{"compound": "Cd4STeSe2", "space_group": "Pc, #7", "method": "Stillinger-Weber (force field)", "shear modulus (Hill average) [GPa]": 29.70, "Young's modulus (Hill average) [GPa]": 74.91, "highest zone-centre vibration of the computed cell [cm⁻¹]": 345.5, "energy of mixing from Cd4SSe3 and Cd4STe3 in the Pmn21 structure [meV/atom]": 6.751, "Poisson's ratio (Hill average)": 0.261, "longitudinal speed of sound in a polycrystal [km/s]": 4.047}
{"compound": "Au6As2O6SeS", "space_group": "R3, #146", "method": "MACE-MPA-0 (machine-learned potential)", "energy of formation [eV per atom]": -0.44}
{"compound": "LaAlSi", "space_group": "I41md", "method": "MACE-MPA-0 (machine-learned potential)", "energy of formation [eV per atom]": -0.68}
{"compound": "Ba2BN2Cl", "space_group": "R-3m, #166", "method": "Hartree-Fock", "calculated smallest direct gap [eV]": 10.25}
{"compound": "AgIr2Cu", "space_group": "P4/mmm, #123", "method": "PBEsol+SOC", "density of states within about 0.2 eV of the Fermi level [states/eV per atom]": 1.472, "mean Fermi velocity [10⁵ m/s]": 2.838}
{"compound": "NaClF6", "space_group": "R-3, #148", "method": "vdW-DF3-opt1", "lowest optical phonon at the zone centre (negative if imaginary) [cm⁻¹]": -34.35}
{"compound": "gallium(III) nitride", "space_group": "R3m, #160", "system": "biaxially strained by -0.8% in the (0001) plane", "method": "PET-MAD-S 1.6 (machine-learned potential)", "energy relative to the unstrained cell [meV/atom]": 2.147, "mean in-plane stress, positive in tension [GPa]": -3.743}
{"compound": "Sr2LaFe2RuO9", "space_group": "P-3m1", "method": "DFT (r2SCAN)", "remark": "doubtful: the cell and its end members may not have kept one structure", "energy of mixing from Sr2LaFe3O9 and Sr2LaRu3O9 in the P-3m1 structure [meV/atom]": -27.93}
{"compound": "RbKH2Cl4", "space_group": "I422, #97", "method": "PET-OMat-S+D3(BJ) (machine-learned potential)", "shear modulus (Hill average) [GPa]": 7.27, "Young's modulus (Hill average) [GPa]": 18.86, "highest zone-centre vibration of the computed cell [cm⁻¹]": 919.7, "energy of mixing from KHCl2 and RbHCl2 in the I4/mcm structure [meV/atom]": 3.765, "Poisson's ratio (Hill average)": 0.298, "longitudinal speed of sound in a polycrystal [km/s]": 3.353}
{"compound": "K2LaBiTe4", "space_group": "P2/m, #10", "method": "DFT (PBEsol)", "energy of formation [eV per atom]": -1.01}
{"compound": "SrAlPt2Sn", "space_group": "I-4m2", "method": "optB88-vdW", "volume [Å³ per atom]": 22.0}
{"compound": "Cd4SrO5", "space_group": "I4/m, #87", "method": "DFT (PBEsol)", "hole mass (harmonic mean over directions) [m_e]": 1.192, "shear modulus (Hill average) [GPa]": 52.36, "Young's modulus (Hill average) [GPa]": 138.3, "elastic constant C11 [GPa]": 208.9, "elastic constant C12 [GPa]": 102.9}
{"compound": "Na2PbGeTe2Se2", "space_group": "Fmm2", "method": "r2SCAN+rVV10", "mean electron mass [electron masses]": 0.41}
{"compound": "Sc2ZnIn", "space_group": "P4/mmm", "method": "hybrid DFT (HSE06)", "density of states within about 0.2 eV of the Fermi level [states/eV per atom]": 0.498, "mean Fermi velocity [10⁵ m/s]": 4.206, "shear modulus (Hill average) [GPa]": 45.76, "Young's modulus (Hill average) [GPa]": 114.4, "elastic constant C11 [GPa]": 106.0, "elastic constant C12 [GPa]": 59.32}
{"compound": "GeSi3C4", "space_group": "P-4m2, #115", "system": "uniaxial strain ε = +3% along [001]", "method": "DFT (PBEsol)", "energy relative to the unstrained cell [meV/atom]": 9.191, "uniaxial stress, positive in tension [GPa]": 9.392}
{"compound": "AgIn2PS2", "space_group": "I-4m2", "method": "DFT (PBEsol)", "bulk modulus [GPa]": 64}